Calculated properties

compound; symmetry; system; method; remark; result
La₂NHTe; I4̄m2; calculated at 300 K; r²SCAN; -; "frequency below which heat is carried in 100 nm grains (50%) 69 cm-1; frequency below which heat is carried in 100 nm grains (90%) 132 cm-1"
zinc manganese fluoride (ZnMn₂F₆); P4₂/mnm; calculated at 300 K; r2SCAN+U; -; "lattice thermal conductivity within one 100 nm grain (a) 4.4 W/(m K); lattice thermal conductivity within one 100 nm grain (b) 4.4 W/(m K); lattice thermal conductivity within one 100 nm grain (c) 5.5 W/(m K)"
Sr2Ag3RuO6; C2/m; -; r²SCAN; "has imaginary modes; without LO-TO splitting"; top optical phonon 657 cm⁻¹
A15 V₃Sb; Pm3̄n; -; PBEsol + spin-orbit coupling; -; phonon energy below which half of the resistivity at 77 K lies 17 meV
cadmium chloride (CdCl₂); R3̄m; calculated at 300 K; r2SCAN+rVV10; -; "frequency below which heat is carried in 100 nm grains (50%) 52 cm-1; frequency below which heat is carried in 100 nm grains (90%) 142 cm-1"
silver cobalt fluoride (AgCoF₆); P1̄; -; r2SCAN+U+rVV10; -; "mean on site force constant (Ag) 437 N/m; mean on site force constant (Co) 351 N/m; mean on site force constant (F) 134 N/m"
BaMg₂Si₂O₇; C2/c; electrons as charge carriers; r2SCAN + spin-orbit coupling; -; "Seebeck coefficient at 600 K (doping 1e+18 per cm³) -476 μV/K; Seebeck coefficient at 600 K (doping 1e+19 per cm³) -282 μV/K; Seebeck coefficient at 600 K (doping 1e+20 per cm³) -113 μV/K"
Mg₂MoO₄(SeO₃); P2₁; calculated at 600 K; r²SCAN; -; "frequency below which heat is carried in 100 nm grains (50%) 51 cm-1; frequency below which heat is carried in 100 nm grains (90%) 354 cm-1"
barium oxide (BaO); P6₃/mmc; calculated at 300 K; r²SCAN; -; "frequency below which heat is carried in 100 nm grains (50%) 77 cm-1; frequency below which heat is carried in 100 nm grains (90%) 320 cm-1"
Mo2SeS3; P3m1; at 600 K; r2SCAN+rVV10; -; "median free path (heat carriers) 69 nm; median speed (heat carriers) 3.4 km/s; median lifetime (heat carriers) 16 ps"
CdIn₂SiAs₄; I4̄2m; calculated at 600 K; r2SCAN+rVV10; -; "cubic forces at classical thermal displacements percent of harmonic 25; four phonon percent of heat carrying phonons scattering 24; tunnelling percent of conductivity 3"
CsCuO; Cmcm; at 300 K; r2SCAN+rVV10; -; "frequency below which heat is carried in 100 nm grains (50%) 48 cm-1; frequency below which heat is carried in 100 nm grains (90%) 231 cm-1"